Simulation summary

WC predicts that ordered Na0.25Li1.75O (#8) (biaxially strained by +1% in the (010) plane) has a calculated electronic band gap of 4.16 eV.
SevenNet-l3i5 (machine-learned potential) predicts that AgLaNCl (#160) (biaxially strained by +2% in the (0001) plane) has a total energy per atom referenced to zero strain of 7.113 meV per atom and an average in-plane stress (tensile positive) of 2.716 GPa.